DFT results

thermal ALD of CoSi on Co/Si-terminated CoSi(100) from Co(Me-amd)2, then SiHCl3, then H2, doses: 10 Pa for 2 s then 100 Pa for 10 s then 100 Pa for 10 s, with 5 s purges, Me-amd: N,N'-dimethylacetamidinate | a mean-field microkinetic model on optB88-vdW//rev-vdW-DF2 (worse than guessing on published processes) (remark: this model missed its lab check; growth from the precursor alone may be false; the precursor already loosens a ligand as it lands; the model has no sink for the precursor's carbon, so any that stays limits growth; unlimited, CVD-like growth from an endless supply of gas, off the film's composition, with solid C favoured) | net Co growth per cycle (100 °C): 23 atoms/nm² | net Si growth per cycle (100 °C): 0.014 atoms/nm² | net Co growth per cycle (200 °C): 5500 atoms/nm² | net Si growth per cycle (200 °C): 1.4 atoms/nm² | net Co growth per cycle (300 °C): 5900 atoms/nm² | net Si growth per cycle (300 °C): 2.1 atoms/nm²
thermal ALD of CoSi2 on Si-terminated CoSi2(111) from Co(acac)3, then Si3H8, doses: 10 Pa for 2 s then 100 Pa for 10 s, with 5 s purges, acac: acetylacetonate | a mean-field microkinetic model on optB88-vdW//rev-vdW-DF2 (worse than guessing on published processes) (remark: this model missed its lab check; growth from the precursor alone may be false; the model has no sink for the precursor's carbon, so any that stays limits growth; no growth of CoSi2, with solid SiO2 favoured; that may be false, as this functional puts deposition too far uphill) | net Co growth per cycle (100 °C): 0.00 atoms/nm² | net Si growth per cycle (100 °C): 0.00 atoms/nm²